First-principles data

| Crystal | Symmetry | Case | Functional | Electronic density of states near the Fermi level (within about 0.2 eV) [states/eV per atom] | Electron spin polarization in an energy window around EF [%] | Maximum spin magnetic moment on a single atom [μB] |
|---|---|---|---|---|---|---|
| CoNi3Cu2 | P-3m1 | (0001) surface, 6.1 Å film | GGA-PBEsol | 1.580 | -74.60 | 1.859 |